Calculated properties

r2SCAN meta-GGA run on amorphous In-Zn oxide (In:Zn = 2:1), O atom (bonded to 4 In at 2.13 to 2.24 Å), defect-free, quenched sample 2 (remark: such values missed their lab check; a learned potential made the glass) finished: quadrupole coupling C_Q of ¹⁷O = 2.14 MHz, field-gradient asymmetry η = 0.69
ωB97M-V//ωB97X-D3(BJ) run on SiF₂ + Br⁻ channel of DEA to gaseous SiF₂Br (remark: not checked against measurements) finished: thermochemical threshold energy at 0 K = -1.54 eV
r2SCAN + a Boltzmann-Landauer line model run on a polycrystalline C11b MoSi2 interconnect line with no liner, trench twice as deep as wide, 295 K, diffuse walls, grains as long as the conductor is wide (remark: not checked against measurements; some of the line model's inputs missed their lab checks; the grain boundaries' resistance may depend on the cell; the grain boundaries' resistance may not be converged) finished: total resistivity (8 nm wide trench) = 454 μΩ cm, total resistivity (10 nm wide trench) = 366 μΩ cm, total resistivity (15 nm wide trench) = 249 μΩ cm, total resistivity (20 nm wide trench) = 191 μΩ cm, total resistivity (50 nm wide trench) = 85.5 μΩ cm
B2GP-PLYP-D3(BJ)//ωB97X-D3(BJ) run on gas-phase DI channel e⁻ + CuF(NH₂) → 2e⁻ + Cu(NH₂)⁺ + F (remark: not checked against measurements; the double hybrid and the other functionals disagree) finished: thermochemical threshold energy at 0 K = 11.37 eV